Simulation summary

Compound; System; Method; Remark; Result
amorphous In-Ga-Zn oxide (In:Ga:Zn = 1:3:6); "O atom (bonded to 2 Ga and 1 Zn; 2.82 Å from the defect) at an O vacancy holding two H (charge 0; as two H on metals; the missing O was bonded to 1 In, 1 Ga and 1 Zn; nearest metals Ga at 2.2 Å, Zn at 2.2 Å, In at 2.3 Å, Zn at 3.3 Å and Zn at 3.5 Å)"; HSE06 on r2SCAN geometries; "such values missed their lab check; a learned potential made the glass"; C_Q(¹⁷O) 4.50 MHz
the reaction CH3NCH2* → CH2NCH2* + H* on Ni/Si-terminated NiSi(111); -; harmonic transition-state theory on optB88-vdW//rev-vdW-DF2; the same calculation in rev-vdW-DF2 missed its lab check on barriers; "base-10 logarithm of the forward reaction rate constant in s⁻¹ at 200 °C 2.7; base-10 logarithm of the forward reaction rate constant in s⁻¹ at 300 °C 4.5; base-10 logarithm of the forward reaction rate constant in s⁻¹ at 400 °C 5.7; log₁₀(k_−1/s⁻¹), reverse step, per site with θ = 1 for each reacting adsorbate, T = 300 °C 3.1; log10 γ at 300 °C, γ = reaction probability per gas-surface collision 0.0"